Calculated properties

compound & space group & system & theory & remark & result \\
\hline
2H β-gallium(II) selenide & - & Ni$_\text{i}$ defect & the study of a defect in DD-RSH-CAM (with r²SCAN+rVV10's lattice and size correction) & - & defect's donor level by DD-RSH-CAM, below the conduction-band bottom 0.15 eV; defect's deepest level by DD-RSH-CAM, from the nearer band edge 0.60 eV \\
HgTe (mercuric telluride) & P3$_2$21 & Te$_\text{i}$ defect & the study of a defect in DD-RSH-CAM (with r²SCAN+rVV10's lattice and size correction) & - & defect's donor level by DD-RSH-CAM, below the conduction-band bottom 0.44 eV; defect's deepest level by DD-RSH-CAM, from the nearer band edge 0.40 eV \\
uzonite (tetraarsenic pentasulfide) & - & Cu$_\text{i}$ defect & the study of a defect in DD-RSH-CAM (on r²SCAN+rVV10's structures) & - & defect's donor level by DD-RSH-CAM, below the conduction-band bottom 0.35 eV; defect's acceptor level by DD-RSH-CAM, above the valence-band top 2.60 eV; defect's deepest level by DD-RSH-CAM, from the nearer band edge 0.40 eV \\
AlBaBO$_4$ & Cm & Ni$_\text{Al}$ defect & the study of a defect in DD-RSH-CAM (in r²SCAN's lattice) & - & defect's donor level by DD-RSH-CAM, below the conduction-band bottom 6.49 eV \\
Zn$_3$CdTe$_4$ & P$\bar{4}$3m & Li$_\text{i}$ defect & a hydrogen-like model (on r²SCAN+rVV10's band mass) & a hydrogen-like estimate & defect's donor level by DD-RSH-CAM, below the conduction-band bottom 0.02 eV; defect's deepest level by DD-RSH-CAM, from the nearer band edge 0.02 eV \\
Al$_3$ScN$_4$ & Amm2 & Ca$_\text{Sc}$ defect & the study of a defect in DD-RSH-CAM (with r²SCAN's lattice and size correction) & - & defect's donor level by DD-RSH-CAM, below the conduction-band bottom 3.45 eV; defect's acceptor level by DD-RSH-CAM, above the valence-band top 1.96 eV; defect's deepest level by DD-RSH-CAM, from the nearer band edge 1.96 eV \\
ZnMg$_3$O$_4$ & Cm & F$_\text{i}$ defect & the study of a defect in DD-RSH-CAM (with r²SCAN's lattice and size correction) & - & defect's donor level by DD-RSH-CAM, below the conduction-band bottom 3.35 eV; defect's acceptor level by DD-RSH-CAM, above the valence-band top 3.08 eV; defect's deepest level by DD-RSH-CAM, from the nearer band edge 3.08 eV \\
ZnBi$_2$O$_5$ & Pbca & Ni$_\text{Zn}$ defect & the study of a defect in DD-RSH-CAM (with r²SCAN's lattice and size correction) & - & defect's donor level by DD-RSH-CAM, below the conduction-band bottom 1.72 eV; defect's deepest level by DD-RSH-CAM, from the nearer band edge 0.46 eV \\
BiBr2F & Immm & interstitial O & the study of a defect in DD-RSH-CAM (with r²SCAN+rVV10's lattice and size correction) & - & defect's donor level by DD-RSH-CAM, below the conduction-band bottom 3.58 eV; defect's acceptor level by DD-RSH-CAM, above the valence-band top 2.14 eV; defect's deepest level by DD-RSH-CAM, from the nearer band edge 2.14 eV \\
MgO (magnesia) & - & Ag$_\text{Mg}$ defect & the study of a defect in DD-RSH-CAM (with r²SCAN's lattice and size correction) & - & defect's donor level by DD-RSH-CAM, below the conduction-band bottom 5.91 eV; defect's acceptor level by DD-RSH-CAM, above the valence-band top 3.79 eV; defect's deepest level by DD-RSH-CAM, from the nearer band edge 3.79 eV \\
Ag$_3$PSe$_4$ & Pmn2$_1$ & H$_\text{i}$ defect & the study of a defect in DD-RSH-CAM (with r²SCAN's lattice and size correction) & - & defect's donor level by DD-RSH-CAM, below the conduction-band bottom 0.83 eV; defect's acceptor level by DD-RSH-CAM, above the valence-band top 1.12 eV; defect's deepest level by DD-RSH-CAM, from the nearer band edge 0.83 eV; formation energy of interstitial H⁺ at the valence-band top, from H2 gas, by DD-RSH-CAM 0.55 eV \\
InSeS & P2$_1$/c & Ni$_\text{i}$ defect & the study of a defect in DD-RSH-CAM (with r²SCAN+rVV10's lattice and size correction) & - & defect's donor level by DD-RSH-CAM, below the conduction-band bottom 2.19 eV; defect's deepest level by DD-RSH-CAM, from the nearer band edge 0.29 eV \\
InGeSe$_3$ & P$\bar{3}$1m & Cu$_\text{i}$ defect & a hydrogen-like model (on r²SCAN+rVV10's band mass) & a hydrogen-like estimate & defect's donor level by DD-RSH-CAM, below the conduction-band bottom 0.01 eV \\
BeCd$_3$Te$_4$ & P$\bar{4}$3m & Al$_\text{i}$ defect & the study of a defect in DD-RSH-CAM (with r²SCAN+rVV10's lattice and size correction) & - & defect's donor level by DD-RSH-CAM, below the conduction-band bottom 0.20 eV; defect's acceptor level by DD-RSH-CAM, above the valence-band top 2.30 eV; defect's deepest level by DD-RSH-CAM, from the nearer band edge 0.94 eV \\
beta-cadmium diphosphide & P4$_3$2$_1$2 & Ca$_\text{i}$ defect & the study of a defect in DD-RSH-CAM (with r²SCAN's lattice and size correction) & - & defect's donor level by DD-RSH-CAM, below the conduction-band bottom 0.44 eV; defect's deepest level by DD-RSH-CAM, from the nearer band edge 0.44 eV \\
rock-salt PbSe & Fm-3m & interstitial H & a hydrogen-like model (on r²SCAN+rVV10's band mass) & a hydrogen-like estimate & defect's donor level by DD-RSH-CAM, below the conduction-band bottom 0.00 eV; defect's deepest level by DD-RSH-CAM, from the nearer band edge 0.00 eV \\
Ga$_3$InAs$_4$ & P$\bar{4}$3m & As$_\text{In}$ defect & the study of a defect in DD-RSH-CAM (with r²SCAN+rVV10's lattice and size correction) & - & defect's donor level by DD-RSH-CAM, below the conduction-band bottom 0.12 eV; defect's deepest level by DD-RSH-CAM, from the nearer band edge 0.49 eV \\
Al$_2$SbAs & P$\bar{4}$m2 & Cu$_\text{i}$ defect & a hydrogen-like model (on r²SCAN+rVV10's band mass) & a hydrogen-like estimate & defect's donor level by DD-RSH-CAM, below the conduction-band bottom 0.02 eV; defect's deepest level by DD-RSH-CAM, from the nearer band edge 0.02 eV \\
Li2TaNbO6 & R3 & Mo on Ta's site & the study of a defect in DD-RSH-CAM (with r²SCAN's lattice and size correction) & - & defect's donor level by DD-RSH-CAM, below the conduction-band bottom 2.33 eV; defect's acceptor level by DD-RSH-CAM, above the valence-band top 4.19 eV; defect's deepest level by DD-RSH-CAM, from the nearer band edge 2.33 eV \\
Al$_2$MgSe$_4$ & R$\bar{3}$m & Se$_\text{Mg}$ defect & the study of a defect in DD-RSH-CAM (with r²SCAN+rVV10's lattice and size correction) & - & defect's donor level by DD-RSH-CAM, below the conduction-band bottom 1.69 eV; defect's deepest level by DD-RSH-CAM, from the nearer band edge 1.05 eV \\
monoclinic gallium(III) oxide & - & Cu$_\text{i}$ defect & a hydrogen-like model (on r²SCAN's band mass) & a hydrogen-like estimate & defect's donor level by DD-RSH-CAM, below the conduction-band bottom 0.03 eV \\
GaN (gallium(III) nitride) & - & Pd$_\text{Ga}$ defect & the study of a defect in DD-RSH-CAM (with r²SCAN's lattice and size correction) & - & defect's donor level by DD-RSH-CAM, below the conduction-band bottom 2.84 eV; defect's acceptor level by DD-RSH-CAM, above the valence-band top 2.52 eV; defect's deepest level by DD-RSH-CAM, from the nearer band edge 1.12 eV \\
bixbyite In2O3 & Ia-3 & interstitial Li & a hydrogen-like model (on r²SCAN's band mass) & a hydrogen-like estimate & defect's donor level by DD-RSH-CAM, below the conduction-band bottom 0.03 eV; defect's deepest level by DD-RSH-CAM, from the nearer band edge 0.03 eV \\
Mg$_3$V$_2$O$_8$ (magnesium orthovanadate) & Cmce & Ag$_\text{Mg}$ defect & the study of a defect in DD-RSH-CAM (in r²SCAN's lattice) & - & defect's donor level by DD-RSH-CAM, below the conduction-band bottom 5.44 eV; defect's acceptor level by DD-RSH-CAM, above the valence-band top 3.19 eV; defect's deepest level by DD-RSH-CAM, from the nearer band edge 3.19 eV \\
La3Ga5O12 & Ia-3d & Pt on Ga's site & the study of a defect in DD-RSH-CAM (with r²SCAN's lattice and size correction) & - & defect's donor level by DD-RSH-CAM, below the conduction-band bottom 2.12 eV; defect's acceptor level by DD-RSH-CAM, above the valence-band top 4.47 eV; defect's deepest level by DD-RSH-CAM, from the nearer band edge 2.12 eV \\
Sn$_2$Te$_5$ & C2/m & H$_\text{i}$ defect & the study of a defect in DD-RSH-CAM (with r²SCAN+rVV10's lattice and size correction) & - & defect's donor level by DD-RSH-CAM, below the conduction-band bottom 0.07 eV; defect's acceptor level by DD-RSH-CAM, above the valence-band top 0.30 eV; defect's deepest level by DD-RSH-CAM, from the nearer band edge 0.07 eV; formation energy of interstitial H⁺ at the valence-band top, from H2 gas, by DD-RSH-CAM 1.34 eV \\
Zn$_3$MgS$_4$ & P$\bar{4}$3m & Li$_\text{Zn}$ defect & the study of a defect in DD-RSH-CAM (with r²SCAN's lattice and size correction) & - & defect's donor level by DD-RSH-CAM, below the conduction-band bottom 3.43 eV; defect's acceptor level by DD-RSH-CAM, above the valence-band top 0.92 eV; defect's deepest level by DD-RSH-CAM, from the nearer band edge 0.92 eV \\
Mg2AsN3 & Cmc21 & interstitial F & the study of a defect in DD-RSH-CAM (with r²SCAN's lattice and size correction) & - & defect's donor level by DD-RSH-CAM, below the conduction-band bottom 3.78 eV; defect's acceptor level by DD-RSH-CAM, above the valence-band top 1.90 eV; defect's deepest level by DD-RSH-CAM, from the nearer band edge 1.90 eV \\
Ca2MgO3 & P-3m1 & Na on Mg's site & the study of a defect in DD-RSH-CAM (with r²SCAN's lattice and size correction) & - & defect's donor level by DD-RSH-CAM, below the conduction-band bottom 6.56 eV; defect's acceptor level by DD-RSH-CAM, above the valence-band top 1.68 eV; defect's deepest level by DD-RSH-CAM, from the nearer band edge 1.68 eV \\
MgHgSn2As4 & I-4 & Hg on As's site & a hydrogen-like model (on r²SCAN+rVV10's band mass) & a hydrogen-like estimate & defect's donor level by DD-RSH-CAM, below the conduction-band bottom 0.00 eV \\
SnCdAg$_2$Te$_3$S & Cm & Te$_\text{i}$ defect & the study of a defect in DD-RSH-CAM (with r²SCAN+rVV10's lattice and size correction) & - & defect's donor level by DD-RSH-CAM, below the conduction-band bottom 0.82 eV; defect's deepest level by DD-RSH-CAM, from the nearer band edge 0.10 eV \\
SnS$_2$ (tin(IV) sulfide) & Fd$\bar{3}$m & H$_\text{i}$ defect & the study of a defect in DD-RSH-CAM (with r²SCAN's lattice and size correction) & - & defect's donor level by DD-RSH-CAM, below the conduction-band bottom 0.25 eV; defect's acceptor level by DD-RSH-CAM, above the valence-band top 2.36 eV; defect's deepest level by DD-RSH-CAM, from the nearer band edge 0.25 eV; formation energy of interstitial H⁺ at the valence-band top, from H2 gas, by DD-RSH-CAM -0.86 eV \\